We ran r2SCAN meta-GGA on YInF<sub>6</sub> [Fm-3m] and found that its electric field gradient V<sub>zz</sub> at Y is 0.00 ×10²¹ V/m², its electric field gradient V<sub>zz</sub> at In is 0.00 ×10²¹ V/m², its electric field gradient V<sub>zz</sub> at F is 8.89 ×10²¹ V/m² and its η of the EFG at F is 0.00.
When La4AuGe3 [Pmm2] is calculated with r2SCAN meta-GGA, the volume per atom is 27.5 A^3/atom.
When NiAsSe [P2<sub>1</sub>/c] is calculated with r2SCAN meta-GGA, the nickel 3d occupation number per atom is 8.7, the occupied Ni 3d band centre relative to E<sub>F</sub> is -2.65 eV, the arsenic 4s occupation number per atom is 1.8, the occupied As 4s band centre relative to E<sub>F</sub> is -11.24 eV, the arsenic 4p occupation number per atom is 3.3 and the occupied As 4p band centre relative to E<sub>F</sub> is -4.10 eV.
When Sc<sub>2</sub>Mo<sub>4</sub>Al<sub>3</sub>C<sub>3</sub> [Cmcm] is calculated with r2SCAN meta-GGA, the Fermi-level DOS projected onto Sc 3d orbitals (per eV per Sc atom) is 0.52, the Fermi-level DOS projected onto Mo 4d orbitals (per eV per Mo atom) is 1.06, the Fermi-level DOS projected onto Al 3p orbitals (per eV per Al atom) is 0.20 and the Fermi-level DOS projected onto C 2p orbitals (per eV per C atom) is 0.11.
We ran r2SCAN meta-GGA on Sr<sub>2</sub>CaPt<sub>2</sub> [Immm] and found that its platinum 5d occupation number per atom is 9.5 and its occupied Pt 5d band centre relative to E<sub>F</sub> is -2.85 eV.
We ran r2SCAN meta-GGA on CrPtZn<sub>2</sub> [Fm-3m] and found that its abs. cross section per particle volume (small sphere in water, 400–700 nm) is 15 μm²/μm³ and its abs. cross section per particle volume (small sphere in water, 700–1350 nm) is 5.6 μm²/μm³.
We ran r2SCAN meta-GGA on LiMgIrO4 [Imma] and found that its magnitude of the Ir spin magnetic moment with spin-orbit coupling is 0.78 μB.
When Pd<sub>3</sub>Pt<sub>3</sub>In<sub>2</sub> [Pmmm] is calculated with r2SCAN meta-GGA, the palladium 4d occupation number per atom is 9.3, the occupied Pd 4d band centre relative to E<sub>F</sub> is -2.66 eV, the platinum 5d occupation number per atom is 9.0, the occupied Pt 5d band centre relative to E<sub>F</sub> is -2.85 eV, the indium 5s occupation number per atom is 1.1 and the occupied In 5s band centre relative to E<sub>F</sub> is -6.15 eV.
We ran r2SCAN+rVV10 on Na<sub>5</sub>H<sub>29</sub>I<sub>2</sub>O<sub>24</sub> [P-1] and found that its electric field gradient V<sub>zz</sub> at I is 10.2 ×10²¹ V/m², its η of the EFG at I is 0.43, its size of the I NMR quadrupolar coupling C<sub>Q</sub> is 170 MHz and its maximum iodine nuclear quadrupole resonance (NQR) frequency is 49.2 MHz.
We ran r2SCAN+U on CaMn<sub>2</sub>Cm<sub>2</sub>Ti<sub>2</sub>O<sub>12</sub> [P1] and found that its ΔH<sub>f</sub> is -2.96 eV atom⁻¹.
When C<sub>20</sub>H<sub>14</sub>O<sub>2</sub> [P-1] is calculated with r2SCAN+rVV10, the energy spacing of the two uppermost valence bands is 0.00 eV.
When MgMnO<sub>2</sub> [R-3m] is calculated with r2SCAN+U shifted to the HSE06 gap, the static refractive index n(0) is 1.89, the high-frequency dielectric constant ε<sub>∞</sub> is 3.56, the real part of the complex refractive index at 589 nm is 1.92, the static electronic birefringence is 0.013, the birefringence (λ = 589 nm) is 0.016 and the Abbe value is 38.